DFT-PBE predicts that NaSbS2 (P21/c) has a magnetic moment of 0.00 μB/atom.

r2SCAN+rVV10 predicts that Sr₂MnI₂F₄ (No. 139) has a magnetic moment of 0.00 μB/atom.

r2SCAN+rVV10 predicts that CsPbI3 (R-3) has a magnetic moment of 0.00 μB/atom.

r2SCAN+rVV10 predicts that Ba2AgSb (Fm-3m) has a magnetic moment of 0.00 μB/atom.

DFT-r2SCAN gives NaBaFe₂O₆ (No. 12) a magnetic moment of 0.00 μB/atom.

DFT-r2SCAN gives FeCrF₆ (No. 148) a magnetic moment of 0.25 μB/atom.

r2SCAN+U gives MnTcO₃ (No. 146) a magnetic moment of 0.00 μB/atom.

DFT-r2SCAN predicts that AgRhO3 (R-3c) has a magnetic moment of 0.40 μB/atom.

DFT-r2SCAN predicts that Fe₃TiS₄ (No. 215) has a magnetic moment of 1.25 μB/atom.

DFT-r2SCAN gives Mo₃S₄ (No. 2) a magnetic moment of 0.00 μB/atom.

r2SCAN+D3 predicts that Cd₃O(OH)₄ (No. 164) has a magnetic moment of 0.00 μB/atom.

DFT-r2SCAN gives Li₅OCl₃ (No. 193) a magnetic moment of 0.00 μB/atom.

DFT-r2SCAN gives SrCrAs (No. 194) a magnetic moment of 0.00 μB/atom.

DFT-r2SCAN predicts that LaIr₂SnGe (No. 129) has a magnetic moment of 0.00 μB/atom.

HSEsol gives NaInTeSe (No. 24) a magnetic moment of 0.00 μB/atom.

DFT-r2SCAN predicts that Mg₅Ni₂Fe₅O₇ (No. 123) (remark: the magnetic order is undecided) has a magnetic moment of 0.93 μB/atom.